| Compound | Space group | Case | Theory | Remark | Surface formation energy [J m-2] |
|---|---|---|---|---|---|
| Nb$_{2}$LiB$_{6}$ | P6/mmm, #191 | (10$\bar{1}$0) slab | r2SCAN+rVV10 | - | 3.1 |
| CdCu$_{2}$GeTe$_{2}$S$_{2}$ | Pmn2$_{1}$, #31 | (110) slab | DFT-r2SCAN | - | 0.2 |
| Gd$_{2}$Si$_{2}$O$_{7}$ | Pnma, #62 | (100) slab | DFT-r2SCAN | - | 1.0 |
| orthorhombic GaNdO$_{3}$ | - | (120) slab | DFT-r2SCAN | - | 1.4 |
| CaBeTe2 | I-42d | (103) surface | DFT-r2SCAN | perhaps lowered by a distortion | 0.3 |
| SbS2 | P21 | (10-1) surface | r2SCAN+rVV10 | - | 0.3 |
| Nb4Ni4Si7 | I4/mmm | (100) surface, no spin | DFT-r2SCAN | - | 2.0 |
| IrNiHf$_{4}$ | I422, #97 | (110) slab | DFT-r2SCAN | - | 2.1 |
| MnTb$_{7}$Br$_{12}$ | R$\bar{3}$, #148 | (11$\bar{2}$0) slab | DFT-r2SCAN | - | 0.2 |
| CeBaN$_{2}$ | P6$_{3}$/mmc, #194 | (11$\bar{2}$0) slab | DFT-r2SCAN | - | 0.8 |
| LaY3S6 | P21/m | (10-1) surface | r2SCAN+rVV10 | - | 0.9 |
| MnNiAs | Pnma | (101) surface | DFT-r2SCAN | - | 1.0 |
| Sn$_{2}$Ni$_{2}$VSc | R3m, #160 | (0001) slab, ISPIN = 1 | DFT-r2SCAN | may be polar | 1.5 |
| Sc$_{5}$Se$_{3}$ | Pnma, #62 | (110) slab | DFT-r2SCAN | - | 0.9 |
| AlInZn$_{3}$O$_{6}$ | R3m, #160 | (10$\bar{1}$1) slab | DFT-r2SCAN | - | 1.1 |
| CaP | P-62m | (11-21) surface | DFT-r2SCAN | may be polar | 1.0 |
| MoMg$_{3}$O$_{6}$ | R3, #146 | (10$\bar{1}$7) slab | DFT-r2SCAN | - | 1.1 |
| PtFe$_{7}$N$_{2}$ | P4/mmm, #123 | (101) slab | DFT-r2SCAN | - | 2.0 |
| L21 AlHfNi$_{2}$ | - | (110) slab, ISPIN = 1 | DFT-r2SCAN | - | 1.9 |
| Hf4ZrN5 | I4/m | (310) surface | DFT-r2SCAN | - | 1.6 |
| Sc$_{2}$ZnSe$_{4}$ spinel | - | (111) slab | DFT-r2SCAN | - | 0.7 |
| Be$_{3}$ZnSe$_{4}$ | I$\bar{4}$2m, #121 | (102) slab | DFT-r2SCAN | - | 0.5 |
| CoFe$_{2}$Mn$_{6}$ | Amm2, #38 | (100) slab | DFT-r2SCAN | - | 1.9 |
| Ti$_{2}$SrO$_{5}$ | C2, #5 | (001) slab | DFT-r2SCAN | - | 0.8 |
| V$_{6}$C$_{2}$N | P$\bar{3}$1m, #162 | (11$\bar{2}$2) slab | DFT-r2SCAN | - | 3.3 |
| W$_{3}$TiP$_{4}$ | Pm, #6 | (101) slab | DFT-PBEsol | - | 1.9 |
| AlFe$_{5}$Si$_{4}$ | P4/mmm, #123 | (110) slab, ISPIN = 1 | DFT-r2SCAN | - | 2.3 |
| LuWN2 | Pnma | (112) surface | r2SCAN+rVV10 | - | 2.4 |
| DyNi4Si | Cmmm | (0 4 1) surface, no spin | DFT-r2SCAN | - | 2.0 |
| Li$_{4}$TeO$_{5}$ | P$\bar{1}$, #2 | (1$\bar{1}$0) slab | DFT-r2SCAN | - | 0.8 |
| Bi$_{2}$Ni$_{2}$Pr | P4/nmm, #129 | (111) slab, ISPIN = 1 | r2SCAN+rVV10 | - | 1.0 |
| MnZn$_{3}$S$_{4}$ | I$\bar{4}$2m, #121 | (110) slab | r2SCAN+U | - | 0.6 |